At the DFT (r2SCAN) level, Pd4Pt4Sb in I4/mmm shows a closest Pt–Pt contact distance of 2.77 Å, a closest Pd–Pd contact distance of 2.78 Å and a minimum Pt–Sb interatomic distance of 2.79 Å.